First-principles data

[ωB97X-D3(BJ)] gaseous Sb(SH)⁺, doublet, cation of: (sulfanyl)antimony: antimony–sulfur distance = 2.276 angstrom